Calculations on a chromium-on-hafnium substitution in HfO₄Zr (Pc) (polar orthorhombic phase, Hf and Zr in alternate (001) planes, charge 0, spin 1, about C1 symmetry, nucleus: O with 1 Cr at 1.87 Å and 2 Zr at 2.08 to 2.21 Å, 1.87 Å from the atom with the most spin) with HSE06 yield a net p spin on the atom (in its PAW sphere) of -0.023 electrons.
With r2SCAN, we obtain for a Zn atom (bonded to 5 O; to 4 O without the defect; 2.62 Å from the defect) (the lower in shift of 2 such) at interstitial H (charge +1; as a hydroxyl; nearest metals Ga at 2.3 Å, Zn at 2.6 Å, Zn at 2.6 Å, Ga at 3.0 Å and Zn at 3.3 Å) in non-crystalline Ga-Zn oxide of metal composition Ga:Zn = 2:1 (remark: not checked against measurements; a learned potential made the glass; without the cell's charged background, about 0.2 eV higher per unit of positive charge; with the core hole its sign may differ) an initial-state Zn 1s binding-energy shift (relative to its element's mean in the defect-free film) of 0.22 eV and an initial-state Zn 1s binding-energy shift (relative to the same atom without the defect) of 0.19 eV.
With HSE06, we obtain for a cobalt-on-silicon substitution in sinoite (N₂OSi₂) (charge +1, spin 3, about C1 symmetry, nucleus: N with 2 Si at 1.75 to 1.76 Å and 1 Co at 1.90 Å, 1.9 Å from the atom with the most spin) an isotropic ¹⁴N hyperfine coupling a of 9.83 MHz, an axial ¹⁴N hyperfine coupling b (A∥ = a + 2b) of 4.78 MHz, a quadrupole coupling eQVzz/h of ¹⁴N of 3.44 MHz, a field-gradient asymmetry η of 0.23, a net spin on the atom (in its Voronoi cell) of 0.800 electrons and a net s spin on the atom (in its PAW sphere) of 0.029 electrons.
Calculations on the gas-phase dissociation SbH2(OtBu) → SbH2 + OtBu with PBE0-D3(BJ)//ωB97X-D3(BJ) (remark: not checked against measurements) yield a bond dissociation energy at 0 K of 2.58 eV.
Calculations on the protolytic cleavage of a ligand from TaBr₅ by (CH₃)₂NNH₂ yielding Ta(CH₃N(CH₃)NH)Br₄ and HBr in the gas phase with ωB97X-D3(BJ) yield a Ta-Br distance (reacting bond in the first reactant) of 2.46 Å, a Ta-Br Mayer bond order (reacting bond in the first reactant) of 1.15, a Hirshfeld charge on the Ta in the first reactant of 0.48 e, a H-N distance (reacting bond in the second reactant) of 1.01 Å and a H-N Mayer bond order (reacting bond in the second reactant) of 0.99.
Calculations on a single Mo adatom on one pseudomorphic layer of Ru grown on Pt(111) with PBEsol (remark: not checked against measurements; the added element's arrangement is assumed) yield a hopping diffusion barrier in the easiest direction of 0.402 eV and a barrier for exchange with a surface atom of 0.949 eV.
With r2SCAN with half a core hole, we obtain for an O atom (neighbours Ga at 1.83 Å (which has 4 O), Zn at 1.97 Å (4 O), Zn at 2.07 Å (4 O), Zn at 2.31 Å (4 O)) in non-crystalline Ga-Zn oxide of metal composition Ga:Zn = 1:1 (sample 3, generated by quenching, no defect introduced, smeared by 1 eV, energy axis anchored to the peak position measured for ZnO) (remark: not checked against measurements; a learned potential made the glass) a peak cross-section of the O K-edge absorption (the only peak) of 1.71 Mb.
Calculations on a C atom (bonded to 3 H and C) of intact adsorbed acetic acid on TiO₂(101) (anatase, clean surface) (surface coverage 0.86 nm⁻²) with r2SCAN+rVV10 yield a bond length C-H of 1.09 Å, a bond length C-C of 1.49 Å and a height above the adsorbate-free surface's top heavy atom of 3.0 Å.
With r2SCAN, we obtain for a germanium-on-aluminum substitution in AlGa₃P₄ (P-43m) (alloy with an ordered atomic arrangement) a Bader charge of the Ge atom (defect charge +1) of 0.78 e.
Calculations on an O atom (bonded to 3 Ga; 2.94 Å from the defect) at interstitial H (charge -1; as a hydroxyl; nearest metals Ga at 2.4 Å, Ga at 2.5 Å, Ga at 2.5 Å, Ga at 2.7 Å and Ga at 2.8 Å) in non-crystalline In-Ga oxide of metal composition In:Ga = 1:5 with r2SCAN (remark: such values missed their lab check; a learned potential made the glass; metals trap two of the electrons, and in HSE06 such forms are almost never as stable as charge +1) yield a quadrupole coupling C_Q of ¹⁷O of 5.23 MHz and a field-gradient asymmetry η of 0.18.
With r2SCAN, we obtain for a zinc-on-indium substitution paired with a carbon-on-oxygen substitution in bixbyite In₂O₃ (Ia-3) (In site (6 × O, 2.13–2.23 Å), q = +3) a Bader charge of O (one atom 2.2 Å from the defect's centre) of -1.30 e, a Bader charge of O (mean over 3 atoms 2.3 Å from the defect's centre) of -1.27 e, a Bader charge of O (one atom 2.9 Å from the defect's centre) of -1.27 e, a Bader charge of In (mean over 2 atoms 3.1 Å from the defect's centre) of 1.88 e, a Bader charge of O (mean over 2 atoms 3.3 Å from the defect's centre) of -1.27 e and a Bader charge of In (one atom 3.3 Å from the defect's centre) of 1.86 e.
With RPBE ΔSCF on r2SCAN+rVV10 geometries, we obtain for an N atom (in CH3N; bonded to C, and to 3 Rh of the surface) of the adsorbed product of the step NMe2* → NMe* + CH3* (earlier: NMe2 is adsorbed alone) on clean Rh(111) (surface coverage 1.01 nm⁻²) (remark: its lab check passed, but had no case like this; the product may have lower forms) a core-level N 1s binding energy (from the Fermi level, calibrated to one measured line) of 398.09 eV.
With r2SCAN+rVV10 with HSE06 band edges, we obtain for the chromium interstitial in ZB InP (under the most favourable growth conditions for the dopant, Δμ_Cr = -0.47 eV relative to the elemental phase) (remark: a lower state may be missing; not checked against measurements) a formation energy with Fermi level at valence band top (charge +2) of 0.71 eV, a formation energy with Fermi level at valence band top (charge +1) of 0.89 eV and a formation energy with Fermi level in mid gap of 1.60 eV.
With r2SCAN, we obtain for Mg,Nb-codoped polar orthorhombic Hf₀.₅Zr₀.₅O₂ (Pca2₁) with 6.25% Mg and 12.5% Nb on the cation sites (σ = 0, Hf₁₃Zr₁₃Nb₄Mg₂O₆₄ SQS (one configuration), monodomain, direction 1 = longest axis, direction 3 = +P defined from the fluorite structure) (remark: not checked against measurements) an elastic constant C44 of 83 GPa, an elastic constant C55 of 76 GPa and an elastic constant C66 of 116 GPa.
With HSE06, we obtain for the copper interstitial paired with a calcium-on-hafnium substitution in monoclinic HfO₂ (P2₁/c) (q = 0, S = 1/2, approximately C1 symmetry) a net spin on all the Ca atoms of 0.00 electrons, a net spin on all the Cu atoms of 0.65 electrons, a net spin on all the Hf atoms of 0.00 electrons and a net spin on all the O atoms of 0.35 electrons.
Calculations on the reaction CH3OH* → CH3O* + H* on Al-terminated NiAl(100) with r2SCAN+rVV10//rev-vdW-DF2 (remark: not checked against measurements) yield a reaction energy (each species adsorbed separately) of -1.54 eV.